DFT results

HSE06 gives tetragonal BaLaZr2O5 [P4/mmm, #123] (with the lattice vectors of BaLaTi2O5) a theoretical band gap Eg of 0.0 eV. r²SCAN+SOC gives trigonal BaMgAg2In2 [P-3m1, #164] a theoretical band gap Eg of 0.0 eV. r²SCAN+D3(BJ) gives monoclinic Hf2TiSe6 [C2/m, #12] a theoretical band gap Eg of 0.2 eV. BEEF-vdW predicts that tetragonal ordered IrIn0.2Al0.8 [P4/mmm, #123] has a theoretical band gap Eg of 0.0 eV. DD-RSH-CAM predicts that YScIn2N4 [Pmm2] (-3% uniaxial strain along [001], other dimensions held) has a theoretical band gap Eg of 2.7 eV. r²SCAN predicts that rhombohedral TiSnPtS6 [R3, #146] ((0001)-plane biaxial strain: +1.2%) has a theoretical band gap Eg of 0.6 eV. LDA (VWN) gives half-Heusler YPdSb [F-43m, #216] ((001)-plane biaxial strain: -3.6%, cell clamped out of plane) a theoretical band gap Eg of 0.2 eV. HSE06 gives orthorhombic Cs2Sn2Cl5I [Amm2, #38] ((001)-plane biaxial strain: -2%) a theoretical band gap Eg of 1.8 eV. PBEsol gives rhombohedral MgRh5 [R32, #155] ((0001)-plane biaxial strain: -2.4%) a theoretical band gap Eg of 0.0 eV. r²SCAN predicts that cubic Eu3InO [Pm-3m, #221] has a theoretical band gap Eg of 0.0 eV. r²SCAN+SOC predicts that orthorhombic TiV2RuN2 [Imm2, #44] has a theoretical band gap Eg of 0.0 eV. LDA gives trigonal HfZrSnTe6 [P312, #149] a theoretical band gap Eg of 0.0 eV. WC+SOC predicts that cubic Ba3CaAu [Pm-3m, #221] has a theoretical band gap Eg of 0.0 eV. PBEsol gives hexagonal TiPdGe [P-62m, #189] (-1% [11-20] uniaxial strain) a theoretical band gap Eg of 0.0 eV. HSE06 gives Ag2In [Cmcm] (+1.5% biaxial strain in the (001) plane, other dimensions held) a theoretical band gap Eg of 0.0 eV. revTPSS predicts that monoclinic PB3O6 [C2, #5] has a theoretical band gap Eg of 4.8 eV.